Within r²SCAN+rVV10, RePO3Cl6 (P21/c) is found to have a Cl 3p orbital occupancy per atom of 5.2 and a barycentre of the filled part of the Cl 3p band referenced to the valence band edge E<sub>v</sub> of -2.13 eV.

Within DFT-r2SCAN, hexagonal CaMn<sub>6</sub>P<sub>4</sub> (No. 187) is found to have an electric field gradient (EFG) V<sub>zz</sub> at calcium nuclei of -1.33 ×10²¹ V/m², an electric field gradient asymmetry η at the calcium nucleus of 0.04, a magnitude of the Ca quadrupole coupling constant of 1.31 MHz and a highest zero-field quadrupole resonance frequency of the Ca nuclei of 0.281 MHz.